First-principles data

Formula, Symmetry, System, Method, Total energy per atom referenced to zero strain [meV/atom], Mean biaxial stress (tension positive) [GPa]
BiIn₅Sb₄, R3m, "+2.4% biaxial strain in (0001), no Poisson relaxation", PBE+D3(BJ), 12.25, 2.075